First-principles data

With PBEsol, we obtain for TiW2NbSi4 (Pmm2) (+2% [010] uniaxial strain) a V/N of 14.8 A^3/atom.
Calculations on Al4HfC4 (P-3m1) with SevenNet-0 (machine-learned potential) yield an E_form of -0.34 eV per atom.
With r2SCAN, we obtain for ThGeSe (I4/mmm) (+2.4% [100] uniaxial strain) a V/N of 24.5 A^3/atom.
With r2SCAN, we obtain for ordered In0.5Ga0.25Al0.25P (Cm) ((001) biaxial strain, ε = -2%) a longest Ga bond length in the first coordination shell of 2.373 Å and a strain perpendicular to the (001) plane of 1.659 %.
With PBE, we obtain for PtCdSb3 (I4mm) (remark: doubtful: it includes the strain energy of another functional's geometry) an E_form of 0.08 eV per atom.
Calculations on O3-potassium chromium disulfide with PBEsol yield a computed electronic band gap of 0.93 eV.
With HSE06@PBE, we obtain for hafnium germanate (HfGeO4) (I4_1/a) a computed electronic band gap of 6.26 eV.
Calculations on a 2D sheet of bismuth telluride chloride (BiTeCl) (+0.8% uniaxial strain along the shortest lattice vector) with PBEsol yield a ⟨dNN⟩ of 2.944 Å, a distance between the outermost atomic planes of 3.356 Å, a minimum first-shell distance around Te of 3.009 Å, a longest Te bond length in the first coordination shell of 3.014 Å and a lateral strain ε_lat (in-plane) of -0.208 %.
Calculations on Ge2BiSb3Te8 (Cm) with MACE-MPA-0 (machine-learned potential) yield a V/N of 30.9 A^3/atom.
With PBE+D3(BJ), we obtain for W3HfS8 (P-6m2) ((0001) biaxial strain, ε = -3%) a strain perpendicular to the (0001) plane of 0.890 %.
With SCAN, we obtain for Pd9In2Sn (P-3m1) (at the lattice parameters of Ag9In2Sn) (remark: doubtful) a density of states within about 0.4 eV of the Fermi energy of 0.618 states/eV per atom.
With PBE, we obtain for PrCrSb3 (Pbcm) an E_form of -0.46 eV per atom.
Calculations on rock salt titanium mononitride (+1.6% [001] uniaxial strain) with r2SCAN yield a density of states within about 0.2 eV of the Fermi energy of 0.404 states/eV per atom and a Fermi velocity averaged over the Fermi surface of 7.332 10⁵ m/s.
Calculations on HfSiC2 (P3m1) (on the lattice of TiSiC2) with HSE06 yield a computed min. direct gap of 1.987 eV.
Calculations on ordered PdGe0.5Si0.5 (Pmc2_1) (-2% [001] uniaxial strain) with PBEsol (remark: doubtful) yield a density of states within about 0.2 eV of the Fermi energy of 0.246 states/eV per atom.
Calculations on a 2D sheet of V2MoO8 with PBEsol (remark: doubtful) yield an ionisation energy of 8.24 eV.